Computed values

Crystal, Symmetry, Case, Method, Remark, Result, measured
NiCoZrHf, Amm2, -1% equibiaxial strain in (001), r2SCAN+rVV10, -, mean atomic volume 15.7 Å³/atom, -
Ru₄ZrMg, F4̄3m, +1% equibiaxial strain in (001), HSE06 hybrid DFT, -, calculated band gap Eg 0.00 eV, -
2H-aluminum phosphide, -, +2% equibiaxial strain in (0001), DSH, -, calculated direct band gap 2.892 eV, "unstrained AlP (zincblende, F-43m): smallest direct gap 3.63 eV (4 K, optical)"
LuAcK₂Se₄, P2/m, -, r2SCAN meta-GGA, without LO-TO splitting, ω_max(Γ) 164 cm⁻¹, -